When P_Si at the (011) twin boundary of MnP-type NiSi (preferred segregation site, areal solute density 1/0.66 nm⁻²) is calculated with r2SCAN, the distance between the phosphorus solute and its closest nickel neighbor is 2.18 Å, the distance between the phosphorus solute and its closest silicon neighbor is 2.64 Å, the net Bader charge of the P solute is -0.34 e and the V_Vor(P solute) is 12.0 Å³. When P replacing Ni at the coincidence interface between NiAl(110) and Ru(0001) (lowest-energy site, 1 solute atom per 0.93 nm², 8:15 coincidence of surface unit cells, 30° in-plane rotation, Ru strained by -0.2% and -2.2%) is calculated with r2SCAN (remark: an idealized interface, with no sites tried inside the Ru), the distance between the phosphorus solute and its closest nickel neighbor is 2.23 Å, the distance between the phosphorus solute and its closest ruthenium neighbor is 2.25 Å, the distance between the phosphorus solute and its closest aluminum neighbor is 2.55 Å, the net Bader charge of the P solute is -1.00 e and the V_Vor(P solute) is 12.5 Å³. We ran r2SCAN on substitutional P on Al sites at the NiAl(110)/3C-SiC(111) interface (Si-terminated SiC) (minimum-energy site, areal solute density 1/1.16 nm⁻², commensurate 10:14 surface cells, θ = 10.9°, ε(SiC) = 1.4%, -0.6%) (remark: an idealized interface, with no sites tried inside the SiC) and found that its distance between the phosphorus solute and its closest nickel neighbor is 2.30 Å, its distance between the phosphorus solute and its closest silicon neighbor is 2.35 Å, its distance between the phosphorus solute and its closest aluminum neighbor is 2.87 Å, its net Bader charge of the P solute is -0.91 e, its Hirshfeld magnetic moment of the P solute is 0.00 Bohr magnetons and its V_Vor(P solute) is 12.6 Å³. When P occupying a Si site at the coincidence-site-lattice Σ5 (210)[001] symmetric tilt boundary in fluorite NiSi2 (preferred segregation site, areal solute density 1/1.30 nm⁻²) is calculated with r2SCAN, the distance between the phosphorus solute and its closest nickel neighbor is 2.26 Å, the distance between the phosphorus solute and its closest silicon neighbor is 2.32 Å, the net Bader charge of the P solute is -1.25 e and the V_Vor(P solute) is 16.2 Å³.